[WC] Ga2SeSTe (Cc): photon energy at which the absorption coefficient reaches 10 μm⁻¹ = 2.350 eV, R at 589 nm = 30.82 %, refractive index at 589 nm = 3.476, imaginary part of the refractive index at 589 nm = 0.256, refractive index at 193 nm = 1.792, imaginary part of the refractive index at 193 nm = 2.026